[WC] HfTi2MoO8 (Imm2) (remark: doubtful: it includes the strain energy of another functional's geometry): E_form = -2.97 eV per atom
[r2SCAN meta-GGA] magnesium zinc selenide (Mg5Zn3Se8) (R3m, no. 160) (remark: doubtful: it includes the strain energy of another functional's geometry): E_form = -1.10 eV per atom
[DFT-LDA] intermetallic W2Nb3 (Fmmm, no. 69) (remark: doubtful: it includes the strain energy of another functional's geometry): E_form = -0.02 eV per atom
[r2SCAN meta-GGA] Na6CSe (P-6m2, no. 187) (remark: doubtful: it includes the strain energy of another functional's geometry): E_form = 0.04 eV per atom
[PBE+D3(BJ)] lithium bismuth oxide (LiBiO2) (P4mm, no. 99): E_form = -1.49 eV per atom
[revTPSS] SiSn (Pm-3m, no. 221) (remark: doubtful: it includes the strain energy of another functional's geometry): E_form = 0.30 eV per atom
[DFT (PBEsol)] Ga7P4Sb3 (Cm), Cm order with 33% unlike pairs (remark: doubtful: it includes the strain energy of another functional's geometry): E_form = -0.22 eV per atom
[DFT (PBE)] Y3Co2Si3 (Cmcm): E_form = -0.76 eV per atom
[PBEsol+D3] Ge2CO6 (C222) (remark: doubtful: it includes the strain energy of another functional's geometry): E_form = -1.18 eV per atom
[SevenNet-l3i5 (machine-learned potential)] cadmium mercury selenide (CdHgSe2) (P4/mmm, no. 123), relaxed from orthorhombic Amm2: E_form = -0.26 eV per atom
[r2SCAN meta-GGA] indium gallium aluminum nitride (In2GaAlN4) (Cm, no. 8) (remark: doubtful: it includes the strain energy of another functional's geometry): E_form = -0.53 eV per atom
[PBE+D3] In4Te2SeS (P3m1) (remark: doubtful: it includes the strain energy of another functional's geometry): E_form = -0.45 eV per atom
[DFT (PBEsol)] Nb2ZrSi3O12 (P1, no. 1): E_form = -2.76 eV per atom
[r2SCAN meta-GGA] intermetallic SrTiGa4 (P6/mmm, no. 191) (remark: doubtful: it includes the strain energy of another functional's geometry): E_form = -0.38 eV per atom
[r2SCAN meta-GGA] intermetallic InGaBi2 (P3m1, no. 156) (remark: doubtful: it includes the strain energy of another functional's geometry): E_form = -0.02 eV per atom
[PBE+U] calcium manganese tantalum oxide (CaMn2Ta2O9) (Cmc2_1, no. 36): E_form = -2.88 eV per atom